First-principles data

orthorhombic Mg2MnVN4 in Pmn21 by r²SCAN -> incompressibility 135 GPa
Sr2MnTe2F2 in P-4m2 by r²SCAN -> incompressibility 48 GPa
Ba6PS4 in Cmcm by r2SCAN+rVV10 -> incompressibility 37 GPa
tetragonal TiNi5As in P4/mmm by r²SCAN -> incompressibility 187 GPa
SrLaInO4 in Pca21 by r²SCAN -> incompressibility 119 GPa
orthorhombic Co3GeN in Cmcm by r²SCAN -> incompressibility 196 GPa
monoclinic In4AlS6 in Cc by r2SCAN+rVV10 -> incompressibility 35 GPa
half-Heusler ErPtSb by r²SCAN -> incompressibility 113 GPa
tetragonal VPd8 in I4/mmm by r²SCAN -> incompressibility 181 GPa
rhombohedral Hf2IrAl3 in R-3m by r²SCAN -> incompressibility 164 GPa
tetragonal BaPt4Al4 in I4/m by r²SCAN -> incompressibility 115 GPa
trigonal HfTi3Sn2C2 in P3m1 by r²SCAN -> incompressibility 144 GPa